{"compound": "Mo2C", "space_group": "Pbcn", "system": "F trapped at a vacancy of C, F next to 4 Mo and 2 C, including the vacancy's formation, F taken from F2 gas, removed C referred to the pure element", "method": "r2SCAN+rVV10 on rescaled r2SCAN geometries", "remark": "not checked against measurements", "dissolution energy neglecting zero-point vibrations [eV]": 0.57, "heat of solution with the ZPE correction calculated in r2SCAN [eV]": 0.62}
{"compound": "TiN (titanium nitride)", "space_group": "Fm-3m", "system": "interstitial Be", "method": "PBEsol on r2SCAN geometries", "remark": "not checked against measurements", "heat of solution of Be from bulk beryllium [eV]": 3.76}
{"compound": "an extra Ag atom in hydrogenated amorphous silicon carbide (SiC:H) with 42% H", "system": "charge +1, Fermi level at mid-gap, mean over cells' lowest sites", "method": "r2SCAN+rVV10 on r2SCAN geometries", "remark": "not checked against measurements; the glass is a bond-switching model", "incorporation energy with respect to bulk Ag [eV]": 2.45, "E_sol (ref. free Ag atom) [eV]": -0.72}
{"compound": "ZrB₂ (zirconium diboride)", "space_group": "P6/mmm", "system": "Zr-site In, chemical potentials bounded by the elemental phases or spontaneous vacancy formation, competing compounds not considered", "method": "RPBE on r2SCAN geometries", "remark": "not checked against measurements; may not be converged with the cell's size", "solution energy of In under Zr-rich conditions, relative to bulk In [eV]": 5.67, "solution energy of In under B-rich conditions, relative to bulk In [eV]": 2.68}
{"compound": "Ta interstitial in a-Al₂O₃", "system": "charge state 0, averaged over the lowest-energy site in each cell", "method": "HSE06 on r2SCAN geometries", "remark": "not checked against measurements; a learned potential made the glass", "E_sol (ref. free Ta atom) [eV]": -3.14}
{"compound": "ZrSi₂ (zirconium disilicide)", "space_group": "Cmcm", "system": "Zr-site Nb, chemical potentials bounded by the elemental phases or spontaneous vacancy formation, competing compounds not considered", "method": "optB86b-vdW on r2SCAN geometries", "remark": "not checked against measurements", "solution energy of Nb under Zr-rich conditions, relative to bulk Nb [eV]": 1.01, "solution energy of Nb under Si-rich conditions, relative to bulk Nb [eV]": -1.00}
{"compound": "Si-rich a-SiN:H (13% H) containing one added Ni atom", "system": "charge state 0, averaged over the lowest-energy site in each cell", "method": "DD-PBE0 on r2SCAN geometries", "remark": "not checked against measurements; the glass is a bond-switching model; the glass settled further in some cells", "E_sol (ref. free Ni atom) [eV]": -2.74}
{"compound": "an extra Mo atom in amorphous La2Si2O7", "system": "charge 0, mean over cells' lowest sites", "method": "DD-PBE0 on r2SCAN geometries", "remark": "not checked against measurements; a learned potential made the glass", "E_sol (ref. free Mo atom) [eV]": -1.23}
{"compound": "ZrC", "space_group": "Fm-3m", "system": "interstitial O, most stable site, O takes a site of C and pushes that atom out, O next to 6 Zr and 1 C, host C displaced off the lattice sites, O taken from O2 gas", "method": "PBEsol on rescaled r2SCAN geometries", "remark": "not checked against measurements", "dissolution energy neglecting zero-point vibrations [eV]": -1.05, "heat of solution with the ZPE correction calculated in r2SCAN [eV]": -1.04}
{"compound": "AlCTa₂", "space_group": "P6₃/mmc", "system": "interstitial Ir", "method": "PBEsol on r2SCAN geometries", "remark": "not checked against measurements", "heat of solution of Ir from bulk iridium [eV]": 0.61}
{"compound": "TiSi (titanium monosilicide)", "space_group": "Pnma", "system": "Si-site Ru", "method": "optB86b-vdW on r2SCAN geometries", "remark": "not checked against measurements", "heat of solution of ruthenium (references: bulk Ru and bulk Si) [eV]": 1.60}
{"compound": "silicon-rich a-SiN:H ([H] = 13 at.%, cell composition Si₅₂N₅₆H₁₆)", "system": "one triplet O2 molecule, min.-energy site, 1 cell, d(center–nearest atom) = 2.57 Å in pristine glass, min. contact d(O···H) = 2.53 Å", "method": "rev-vdW-DF2 on r2SCAN+rVV10 geometries", "remark": "not checked against measurements; the glass is a bond-switching model; the search can miss sites where the gas takes an electron or reacts", "E_sol (vs. free gas, < 0 if bound) [eV]": -0.23}
{"compound": "N₅Ta₄", "space_group": "I4/m", "system": "Ta-site Hf", "method": "optB86b-vdW on r2SCAN geometries", "remark": "not checked against measurements", "heat of solution of hafnium (references: bulk Hf and bulk Ta) [eV]": -1.28}
{"compound": "CoSi₂ (cobalt disilicide)", "space_group": "Fm-3m", "system": "Co-site Be, chemical potentials bounded by the elemental phases or spontaneous vacancy formation, competing compounds not considered", "method": "r2SCAN", "remark": "not checked against measurements", "solution energy of Be under Co-rich conditions, relative to bulk Be [eV]": 1.23, "solution energy of Be under Si-rich conditions, relative to bulk Be [eV]": 0.00}
{"compound": "an extra Cs atom in porous organosilicate glass (SiCOH) with two methyl groups to three Si", "system": "charge +1, Fermi level at mid-gap, mean over cells' lowest sites", "method": "HSE06 on r2SCAN geometries", "remark": "not checked against measurements; the glass is a bond-switching model", "E_sol (ref. free Cs atom) [eV]": -2.86}
{"compound": "RuTi", "space_group": "Pm-3m", "system": "Ru-site Sb", "method": "PBEsol on r2SCAN geometries", "remark": "not checked against measurements", "heat of solution of antimony (references: bulk Sb and bulk Ru) [eV]": 2.00}
{"compound": "NbB₂ (niobium diboride)", "space_group": "P6/mmm", "system": "Nb-site La", "method": "optB86b-vdW on r2SCAN geometries", "remark": "not checked against measurements", "heat of solution of lanthanum (references: bulk La and bulk Nb) [eV]": 3.57}
{"compound": "AuAl2", "space_group": "Fm-3m", "system": "Ge on Al's site, rich limits set by the pure elements or spontaneous vacancies, ignoring other compounds", "method": "optB86b-vdW on r2SCAN geometries", "remark": "not checked against measurements", "solution energy of Ge under Au-rich conditions, relative to bulk Ge [eV]": 0.28, "solution energy of Ge under Al-rich conditions, relative to bulk Ge [eV]": 0.94}
{"compound": "In interstitial in a-CaMgSi₂O₆", "system": "net charge +3, Fermi energy at midgap, cell average over ground-state sites", "method": "r2SCAN", "remark": "not checked against measurements; a learned potential made the glass", "incorporation energy with respect to bulk In [eV]": 1.50, "E_sol (ref. free In atom) [eV]": -0.90}
{"compound": "NbN (niobium nitride)", "space_group": "P-6m2", "system": "interstitial C, kick-out geometry (lowest energy), C in the N site with the ejected N nearby, 1 N neighbours of C, host N moved off lattice positions, C source CH₄, by-product H₂", "method": "PBEsol on rescaled r2SCAN geometries", "remark": "not checked against measurements", "dissolution energy neglecting zero-point vibrations [eV]": 6.37, "heat of solution with the ZPE correction calculated in r2SCAN [eV]": 5.86}
{"compound": "Al₃Ni₂", "space_group": "P-3m1", "system": "Ni-site Co, chemical potentials bounded by the elemental phases or spontaneous vacancy formation, competing compounds not considered", "method": "optB86b-vdW on r2SCAN geometries", "remark": "not checked against measurements", "solution energy of Co under Ni-rich conditions, relative to bulk Co [eV]": 0.33, "solution energy of Co under Al-rich conditions, relative to bulk Co [eV]": -1.22}
{"compound": "N₃Ta₄", "space_group": "I4/mmm", "system": "interstitial Cd, ordered-vacancy NaCl-type structure", "method": "PBEsol on r2SCAN geometries", "remark": "not checked against measurements", "heat of solution of Cd from bulk cadmium [eV]": 7.82}
{"compound": "IrSi (iridium monosilicide)", "space_group": "Pnma", "system": "Si-site Cr", "method": "optB86b-vdW on r2SCAN geometries", "remark": "not checked against measurements", "heat of solution of chromium (references: bulk Cr and bulk Si) [eV]": 2.45}
{"compound": "Al₃Ru₂", "space_group": "I4/mmm", "system": "Ru-site Ta", "method": "r2SCAN", "remark": "not checked against measurements", "heat of solution of tantalum (references: bulk Ta and bulk Ru) [eV]": 1.83}